Computed values

formula; functional; remark; decadic logarithm of the forward rate coefficient in s⁻¹ at 200 °C; decadic logarithm of the forward rate coefficient in s⁻¹ at 300 °C; decadic logarithm of the forward rate coefficient in s⁻¹ at 400 °C; lg(k_rev/s⁻¹) at 300 °C, site-normalised, unit coverages
the reaction SiH* → H* + Si* on Sc/Si-terminated ScSi(010) (axes c < a < b); harmonic transition-state theory on rev-vdW-DF2; "this method missed its lab check on barriers; the program warned about an electronic state"; 9.0; 9.7; 10.2; 8.2